Computed values

According to scalar-relativistic r²SCAN, the lithium–tungsten neutral-atom pair in isolation (most stable electronic state found within the spin-unrestricted approach) has a net number of unpaired electrons at 0.4 Å of 1, a net number of unpaired electrons at 0.45 Å of 1, a net number of unpaired electrons at 0.5 Å of 1, a net number of unpaired electrons at 0.6 Å of 1, a net number of unpaired electrons at 0.7 Å of 1 and a net number of unpaired electrons at 0.8 Å of 1.
According to HSE06-D3(BJ)//r²SCAN+rVV10, the etch step (*Si)GeHF2 + HF(g) + H2O(g) → *SiH + GeHF3(g) + H2O(g) (HF breaking the last Ge-Si back bond, with H2O as the proton's relay) on Si(111) surface with each topmost Si atom bonded to one H atom (1.15 nm² supercell) (remark: its k-points omit Γ, so the gap may be too wide) has a computed energy gap E_g of the thin slab with its surface states prior to the reaction of 1.85 eV, an E_HOMO (slab, before reaction, vs. vacuum) of -5.75 eV, a vacuum-aligned LUMO level of the starting slab of -3.90 eV, a computed electronic band gap of the thin slab in the transition structure, with surface states included of 1.86 eV, a computed E_LUMO − E_HOMO of the reacted thin slab (surface states counted, any gas product removed) of 1.85 eV and a highest occupied energy level of the slab relative to vacuum after the reaction step and removal of any gaseous product of -5.27 eV.
At the ωB97M-V/SMD//B3LYP-D4 level, aqueous Si(SiH3)3-Cl (before any attack on the bond shown by the dash) shows a Wiberg bond index (WBI) for the Si-Cl bond to the departing group of 0.82, an IAO net charge q(Si) of the central atom of 0.22 e, a leaving Cl atom charge (IAO) of -0.38 e, a HOMO energy of -9.617 eV and an orbital energy of the possibly diffuse LUMO of 0.582 eV.
According to r²SCAN+rVV10//rev-vdW-DF2, *MoOBr2 → *MoOBr + *Br over Mo(111) (remark: this method puts whole depositions too far uphill) has an energy of reaction with all species adsorbed separately of -0.33 eV.
At the ωB97X-D3(BJ) level, gaseous W(CO)5(OH2) (name: aquapentacarbonyltungsten) shows a shortest central atom–ligand distance d(W–C) of 1.968 angstrom, a largest W–C separation between centre and ligand of 2.063 angstrom, a distance from central W to ligand O of 2.358 angstrom, a smallest C–W–C valence angle of 88 deg, a widest angle at tungsten between two W–C bonds of 178 deg and a smallest angle between W–C and W–O bonds at the same W atom of 90 deg.
At the r²SCAN on r²SCAN+rVV10 geometries level, the 6-cation-layer brookite TiO2(100) slab in vacuum (hkl in the 9.2 × 5.4 × 5.1 Å cell setting, 3 HF/28 Å² adsorbed on each face) (remark: not checked against measurements) shows a surface formation energy (mean of both faces, relative to the crystal and free HF at 0 K) of -1.16 J/m2 and an E_ads per HF on the clean slab (negative if exothermic) of -1.343 eV.
According to r²SCAN-D4//ωB97X-D3(BJ) (ωB97X-V for some structures), the gas-phase reaction WCl5 + Si(NH2)4 → W(NHSi(NH2)3)Cl4 + HCl (second reactant: a molecular model of an amino group; surface modeled: silicon nitride) (remark: not checked against measurements; another of the model's groups binds in the highest saddle, which may lie too low; a far lower saddle may exist; strong spin-orbit coupling is left out) has a transition-state enthalpy at 298 K (relative to the separated reactants, doublet path, step 1 of 2) of -12.7 kJ/mol.
At the ωB97M-V//ωB97X-D3(BJ) level, formation of the O⁺ fragment ion from gaseous Si(O)H(OH)⁺ by neutral loss of SiH(OH) (remark: not checked against measurements) shows a reaction energy for dissociation at 0 K of 9.55 eV.